Computed values

HF2⁻-induced rupture of the Si–H bond of Si(OH)3-H in aqueous media, plus 3 explicit H2O, etchant conc. 1 M, proceeding associatively | ωB97M-V/SMD//B3LYP-D4 (remark: this method missed its lab check) | gas-phase electronic part of the Gibbs energy barrier at 25 °C -70.3 kJ/mol | continuum solvation part of the Gibbs energy barrier at 25 °C 65.4 kJ/mol | zero-point part of the Gibbs energy barrier at 25 °C 7.8 kJ/mol | thermal enthalpy part of the Gibbs energy barrier at 25 °C -2.1 kJ/mol | entropic (-TΔS) part of the Gibbs energy barrier at 25 °C 55.3 kJ/mol
baddeleyite-type hafnium dioxide, native O interstitial, μ_tot(q = -1) = 1 μB, μ_tot(q = -2) = 0 μB | DD-r²SCAN + one-dimensional multiphonon theory with HSE06 coupling (remark: one charge is never the lowest (negative U); such values missed their lab check badly, and real capture can be far faster) | direct multiphonon capture cross-section at 300 K (electron capture at charge -1) 4.1e-23 cm²
Ir(PF3)3⁻ + H dissociation channel of electron attachment to an isolated IrH(PF3)3 molecule | ωB97M-V//ωB97X-D3(BJ) (remark: not checked against measurements) | thermochemical threshold energy at 0 K 0.28 eV
bare ruthenium(0001), reaction [C4H10O3P]H* + MoO2Cl2 → [C4H10O3P]MoOCl2(OH)* at a full inhibitor layer of butylphosphonic acid (bound by BuPO3H2 → PC4H10O3* + ½ H2; 5.7 per nm²), supercell area 1.57 nm², p_gas = 10 Pa | transition-state theory on rev-vdW-DF2//r²SCAN+rVV10 (remark: not checked against measurements; an inhibitor lifts off the surface, over an unknown barrier; an unconfirmed saddle; its electronic state is in doubt; the adsorbed precursor is ionized, so this holds only at about one per cell; the reference layer relaxed to a lower form; with estimated vibrations) | log10 of the rate constant of the reaction from the adsorbed state in s⁻¹ (400 °C) 2.6
hydroxylated monoclinic ZrO2(-111), with 4.5 bridging OH per nm², surface O atom (bonded to H and Zr, and to Hf of the adsorbate; 0.4 Å above the adsorbate-free surface's top heavy atom) beside the adsorbed product of the step O-H* + HfCl4 → O-HfCl3* + HCl, coverage 0.75 per nm² | r²SCAN on r²SCAN+rVV10 geometries (remark: the product may have lower forms) | Bader charge of O (ground state) -1.30 e | Bader charge of O (with the core hole, counting its charge) -0.81 e
sinoite (disilicon dinitride oxide), P replacing Si, charge -2, spin 1/2, about C1 symmetry, nucleus: Si with 3 N at 1.63 to 1.78 Å and 1 O at 1.66 Å, 3.94 Å from the atom with the most spin | r²SCAN on HSE06 geometries (remark: this charge is never the stable one; the isotropic part lacks core polarization) | isotropic ²⁹Si hyperfine coupling a -6.50 MHz | axial ²⁹Si hyperfine coupling b (A∥ = a + 2b) -1.55 MHz
gaseous AsH(CF3), name: hydrido(trifluoromethyl)arsenic | binary-encounter-Bethe (BEB) theory on Hartree-Fock orbitals with an ωB97M-V threshold (remark: not checked against measurements) | peak total electron-impact ionization cross section 7.75 Å² | electron energy at the peak of the ionization cross section 94 eV
the gas-phase ion-pair formation e⁻ + Ru(PhEt)(dmbd) → Ru(dmbd)⁻ + PhEt⁺ + e⁻, PhEt: ethylbenzene, dmbd: 2,3-dimethylbutadiene | ωB97M-V//ωB97X-D3(BJ) (remark: not checked against measurements) | thermochemical threshold energy at 0 K 11.45 eV
amorphous-phase AlF3, reaction AlH3* → Al vacancy + AlH3(g) at a top Al atom (originally bonded to 5 F), 1.39 nm² supercell | HSE06-D3(BJ)//r²SCAN+rVV10 (remark: not checked against measurements; a state may be metastable; one site of one small amorphous model) | desorption energy of the etch product 3.03 eV
monoclinic YAl3N4 (space group #8), C at an interstitial site, ordered alloy | HSE06 | distance from the C atom to its nearest neighbour, N (charge +4) 1.21 Å | distance from the C atom to its nearest neighbour, N (charge +2) 1.33 Å | distance from the C atom to its nearest neighbour, N (charge +1) 1.23 Å | distance from the C atom to its nearest neighbour, N (charge 0) 1.32 Å | distance from the C atom to its nearest neighbour, N (charge -1) 1.40 Å | distance from the C atom to its nearest neighbour, N (charge -2) 1.51 Å
gas-phase dissociative electron attachment e⁻ + AsMe2(NCO) → AsMe2⁻ + NCO | CCSD(T)//ωB97X-D3(BJ) (remark: not checked against measurements) | thermochemical threshold energy at 0 K 2.83 eV
amorphous In-Ga oxide (In:Ga = 2:1), O atom (bonded to 2 In and 2 Ga; 3.55 Å from the defect) at interstitial H (charge +1; as a hydroxyl; nearest metals In at 2.4 Å, In at 2.6 Å, In at 2.7 Å, In at 2.7 Å and Ga at 2.9 Å) | r2SCAN (remark: such values missed their lab check; a learned potential made the glass; the sign means little, as η is near 1) | quadrupole coupling C_Q of ¹⁷O -2.48 MHz | field-gradient asymmetry η 0.97